Q: What does r²SCAN give for migration of the gold interstitial in MoSi2 (space group I4/mmm, no. 139) (remark: not checked against measurements)?
A: The migration barrier (within the (001) plane) is 1.48 eV and the upper bound on the migration barrier (in all three dimensions) is 3.55 eV.

Task: estimate the r²SCAN result for SrTiO3 (space group Pm-3m, no. 221) (cubic perovskite structure, in shear on (110) along [1-10], other stresses relaxed) (remark: in r2SCAN the structure is unstable, or nearly so, even before it's strained).
Answer: strain normal to the plane (at 1.4% shear strain) 0.0 %, strain normal to the plane (at 3.5% shear strain) 0.1 %, strain normal to the plane (at 7% shear strain) 0.5 %, strain normal to the plane (at 10.5% shear strain) 1.1 %, strain normal to the plane (at 14% shear strain) 1.9 % and strain normal to the plane (at 17.5% shear strain) 3.0 %

Task: estimate the PBEsol ΔSCF on HSE06 geometries result for a Ga atom (bonded to 4 O at 1.81 to 1.90 Å; 0.4 Å into the amorphous In3GaZn2O8 from the interface) in a stack of a-Al2O3/a-In3GaZn2O8 stack (remark: atoms' shifts narrowly missed their lab check; one small model of the interface).
Answer: core-level Ga 2p binding-energy shift (relative to the mean line inside the amorphous In3GaZn2O8) -0.02 eV, initial-state part of the Ga 2p shift (relative to the mean line inside the amorphous In3GaZn2O8) -0.20 eV and final-state (screening) part of the Ga 2p shift (relative to the mean line inside the amorphous In3GaZn2O8) 0.18 eV

Q: What does ωB97M-V//ωB97X-D3(BJ) give for the gas-phase dissociation CrCl4⁻ → CrCl3 + Cl⁻ (remark: not checked against measurements; unsure, as CCSD(T) disagrees)?
A: The dissociation energy at 0 K is 3.00 eV.

Q: What does harmonic transition-state theory on optB88-vdW//rev-vdW-DF2 give for the bimolecular surface reaction of MoO2I2 and Si(CH3)3 adsorbates to MoO2I and SiI(CH3)3 adsorbates on the (110) face of molybdenum (remark: the same calculation in rev-vdW-DF2 missed its lab check on barriers; a bond is so stretched that an adsorbate may be little more than its pieces)?
A: The log10 of the backward rate constant in s⁻¹ (300 °C, per site at unit coverages) is 5.3.

Task: estimate the optB88-vdW//rev-vdW-DF2 result for splitting of Ni(CO)2* into Ni(CO)* + CO* on the mixed aluminum/nickel-terminated NiAl(110) surface (remark: the same calculation in rev-vdW-DF2 missed its lab check).
Answer: activation barrier from the adsorbed reactant 0.51 eV

Task: estimate the HSE result for the V_Ga–F_i complex in GaN (charge -1, spin 1/2, about C1 symmetry, nucleus: N with 4 Ga at 1.94 to 1.96 Å, 2.92 Å from the atom with the most spin).
Answer: principal ¹⁴N hyperfine value (smallest in size) 3.72 MHz, principal ¹⁴N hyperfine value (middle in size) 3.73 MHz, principal ¹⁴N hyperfine value (largest in size) 10.0 MHz and core-polarization part of the isotropic ¹⁴N hyperfine coupling -1.95 MHz

Q: What does HSE give for an N DB (two Si backbonds) + F near the Si4O5N2/Si(001) interface (4.5 Å into the amorphous Si4O5N2 from interface 2) (remark: one site in one model)?
A: The net spin moment (charge state 0) is 0.00 μB, the length of the F atom's shortest bond, to N (charge state 0) is 1.43 Å and the intrinsic atomic orbital (IAO) charge of the F atom (charge state 0) is -0.23 e.

Task: estimate the harmonic transition-state theory on optB88-vdW//rev-vdW-DF2 result for Si(CH3)2(OH)* dissociation into Si(CH3)2* and OH* on Ru(0001) (remark: the same calculation in rev-vdW-DF2 missed its lab check on barriers).
Answer: log10 of the forward rate constant in s⁻¹ (200 °C) 4.8, log10 of the forward rate constant in s⁻¹ (300 °C) 6.2, log10 of the forward rate constant in s⁻¹ (400 °C) 7.2 and log10 of the backward rate constant in s⁻¹ (300 °C, per site at unit coverages) 8.9

Task: estimate the rev-vdW-DF2 on r2SCAN+rVV10 geometries result for the reaction Si-C + H2 → Si-H + H-C of one molecule with one Si-C bond in amorphous Si28B24N54C8H10 cell representing SiBCN with 8 at.% H (at one 1.9 Å bond picked as typical, with the attacked Si bonded to 3 N and 1 C, and the leaving C to 2 B and 2 Si at angles of 99°, 107° and 119° to the bond) (remark: not checked against measurements; the glass is a bond-switching model; this glass's gap and easiest reactions may be those of defects).
Answer: energy of the molecule beside the bond before it reacts (relative to the free gas and the empty glass) -0.20 eV

Q: What does r2SCAN on r2SCAN+rVV10 geometries give for the reaction La-O + HF → La-F + H-O of one molecule with one La-O bond in LaAlO3 with an amorphous structure (at one 2.53 Å bond picked for a low transition state, with the attacked La bonded to 6 O, and the leaving O to 1 Al and 3 La at angles of 96°, 98° and 174° to the bond) (remark: the same calculation in r2SCAN+rVV10 missed its lab check on reaction energies; a learned potential made the glass; other bonds change too; the search is unsure in glasses with a metal; the molecule falls apart with no barrier; the attacked bond doesn't fully break)?
A: The reaction energy (from the free gas and the empty glass, negative if favourable) is -1.89 eV.

Q: What does BEEF-vdW on rescaled rev-vdW-DF2 geometries give for Zn substituting for one Al atom in the top layer of Al/Ir-terminated IrAl(110) (remark: the same calculation in rev-vdW-DF2 missed its lab check on pure metals)?
A: The substitution energy (Zn taken from solid Zn, Al returned to solid Al) is 1.02 eV and the segregation energy (from the like site 4.4 Å deep, negative if this site is favored) is -0.31 eV.

Task: estimate the PBEsol (partly with r2SCAN force constants) + T-matrix and Boltzmann transport result for N on Ge's site in zinc-blende GeSi (space group F-43m) (ordered model, neutral, 1 unpaired electron, N relaxed off the site, 1e20 defects/cm³) (remark: the same calculation in r2SCAN missed its lab check; leaves out scattering by the defect's spin or reorientation; from a small supercell, whose images affect the defect strongly; the real, disordered material conducts heat much less well).
Answer: lattice thermal conductivity at 300 K (with only the defect's mass change) 75.7 W/(m K) and lattice thermal conductivity at 300 K (with only the defect's force-constant change) 38.4 W/(m K)

Task: estimate the harmonic transition-state theory on optB88-vdW//rev-vdW-DF2 result for the reaction SiCl2CH3* → SiClCH3* + Cl* on Ni(111) (remark: the same calculation in rev-vdW-DF2 missed its lab check on barriers).
Answer: log10 of the forward rate constant in s⁻¹ (200 °C) 12.5, log10 of the forward rate constant in s⁻¹ (300 °C) 12.5, log10 of the forward rate constant in s⁻¹ (400 °C) 12.6 and log10 of the backward rate constant in s⁻¹ (300 °C, per site at unit coverages) 8.0

Q: What does PBEsol ΔSCF on r2SCAN+rVV10 geometries give for a C atom (bonded to 3 C and Ru; one of 2 alike) of intact adsorbed Ru(EtCp)2 on bare amorphous InGaZnO4 (coverage 0.86 per nm²) (remark: not checked against measurements; one small patch, and a learned potential made the glass; a bond of the surface opens)?
A: The core-level C 1s binding-energy shift (relative to C bonded to 3 C and Ru in gaseous Ru(EtCp)2) is 1.28 eV.

Task: estimate the HSE06-D3(BJ)//r2SCAN+rVV10 result for phenol adsorbed on methylated a-SiO2 (SiOCH model) with 2.8 Si-CH3 and 1.4 OH per nm² (1.45 nm² cell) (remark: not checked against measurements; one patch of a glass that a learned potential made; the slab may have a lower form).
Answer: molecular adsorption energy (negative if bound) -0.93 eV